Computed values

formula, symmetry, system, experiment, theory, result
Ce₂U₅O₁₃ (cerium uranium oxide), #1, -, -, r2SCAN+U, D_calc 9.40 g cm⁻³; energy above the convex hull of competing phases -14 meV per atom
BaIrP (barium iridium phosphide), #198, -, -, r2SCAN meta-GGA, D_calc 8.71 g cm⁻³; cohesive energy per atom 5.27 eV atom⁻¹; DOS at the Fermi level 0.28 per eV per atom
Gd2O2IBr, P4mm, -, -, r2SCAN+rVV10, volume per atom 22.3 Å3/atom
Mg₃Be₂Te₅ (magnesium beryllium telluride), #4, -, -, r2SCAN+rVV10, formation energy from the elements -0.77 eV atom⁻¹
MoBP, #186, no spin, -, r2SCAN meta-GGA, volume per atom 11.7 Å3/atom
Ti₂FeSi₂ (titanium iron silicide), #127, -, -, r2SCAN meta-GGA, magnetic moment 0.00 μ_B/atom
LiBPO₄F, #9, -, -, HSE06 hybrid DFT, computed energy gap 8.37 eV
InCl (indium(I) chloride), #225, -, -, r2SCAN meta-GGA, computed energy gap 1.60 eV
Na₂CuAlAs₂ (sodium copper aluminum arsenide), #49, -, -, DD-r2SCANH with spin-orbit coupling, computed energy gap 1.57 eV
MgAc₂ZrO₆ (magnesium actinium zirconium oxide), #148, -, -, r2SCAN meta-GGA, volume per atom 13.8 Å3/atom
LiMgP₇ (lithium magnesium phosphide), #198, -, -, r2SCANh, computed direct gap Eg^dir 2.20 eV; D_calc 2.15 g cm⁻³; energy above the convex hull of competing phases 67 meV per atom
Pt₅GeSi, #123, -, -, r2SCAN meta-GGA, volume per atom 15.3 Å3/atom
LiNb₃O₂N₂, #194, -, -, r2SCAN meta-GGA, volume per atom 10.1 Å3/atom
FeRhO₃ (iron rhodium oxide), #194, -, -, PBE+U, volume per atom 11.0 Å3/atom
K₂BaHgSb₂ (potassium barium mercury antimonide), #26, -, -, HSE06 hybrid DFT, computed direct gap Eg^dir 0.33 eV
Cs3LaBi2, Ibam, -, -, HSE06 hybrid DFT, computed direct gap Eg^dir 0.98 eV
Mg₂V₄H₁₃ (magnesium vanadium hydride), #10, -, -, DFT (PBE), magnetic moment 0.00 μ_B/atom
V₂FeH₆ (vanadium iron hydride), #225, -, -, r2SCAN meta-GGA, magnetic moment 0.67 μ_B/atom
Sc-Rh-Bi compound ScRhBi, #216, -, -, r2SCAN meta-GGA, volume per atom 21.9 Å3/atom
Yb-Sc-Ir compound YbScIr₄, #216, -, -, r2SCAN meta-GGA, formation energy from the elements -0.76 eV atom⁻¹
OsO₂ (osmium dioxide), #31, -, -, r2SCAN meta-GGA, energy above the convex hull of competing phases 91 meV per atom; DOS at the Fermi level 0.25 per eV per atom
AgGaCl6, P2/c, -, -, r2SCAN+rVV10, largest local moment 0.58 μB; magnetization 0.00 T; E(lowest non-FM order) − E(FM) -21 meV per magnetic atom
TeO₃ (tellurium trioxide), #70, -, TeO3 (amorphous): density = 5075 kg/m³, DFT (PBE), D_calc 4.90 g cm⁻³; energy above the convex hull of competing phases 11 meV per atom; cohesive energy per atom 3.71 eV atom⁻¹
SrYbHf2O6, Pmc21, -, -, r2SCAN meta-GGA, D_calc 8.99 g cm⁻³; energy above the convex hull of competing phases 12 meV per atom; cohesive energy per atom 6.98 eV atom⁻¹